Within r2SCAN, ZnC4O4·2H2O (C2/c) is found to have a number of electrons in occupied 3d states per Zn atom of 10, a DOS-weighted average of E − E$_{VBM}$ over occupied Zn 3d states of -3.58 eV, a number of electrons in occupied 1s states per H atom of 0.4, a DOS-weighted average of E − E$_{VBM}$ over occupied H 1s states of -6.98 eV, a number of electrons in occupied 2p states per C atom of 2.3 and a DOS-weighted average of E − E$_{VBM}$ over occupied C 2p states of -4.58 eV.